Simulation summary

Calculations on the reaction [C5H7O2]* + Mo(C6H6)2 → [C5H7O2]Mo(C6H6)* + C6H6 at a full inhibitor layer of acetylacetone (enol) (bound by Hacac → C5H7O2* + ½ H2; 3.3 per nm²) on bare Mo(110) (1.54 nm² cell) with optB88-vdW//r²SCAN+rVV10 (remark: not checked against measurements; a structure isn't fully relaxed; the separated products may be too high) yield a reaction energy (from the separated reactants to the separated products) of 1.73 eV.